DFT results

crystal  symmetry  functional  result
Sr2AgGa2  C2/m  r²SCAN  electric field gradient V$_{zz}$ at Ag 10.3 ×10²¹ V/m²; asymmetry parameter of the electric field gradient at Ag 0.52
LiTaO$_{3}$  Pnma, #62  r²SCAN  electric field gradient V$_{zz}$ at Li 0.23 ×10²¹ V/m²; asymmetry parameter of the electric field gradient at Li 0.23; Li quadrupolar coupling constant C$_{Q}$ (absolute value) 0.219 MHz; maximum lithium nuclear quadrupole resonance (NQR) frequency 0.110 MHz; electric field gradient V$_{zz}$ at Ta -39.2 ×10²¹ V/m²; asymmetry parameter of the electric field gradient at Ta 0.86